Calculated properties

Formula	Symmetry	Functional	Result
mercury aluminum telluride (HgAl2Te4)	I-4	DFT-HSE06	formation enthalpy -0.52 eV/atom
Ca3Ni7B2	R-3m	DFT-r2SCAN	density 5.79 g/cc; formation energy with respect to competing phases -30 meV/atom; crystal binding energy relative to isolated atoms 4.58 eV/atom; density of states at the Fermi energy 0.21 per eV per atom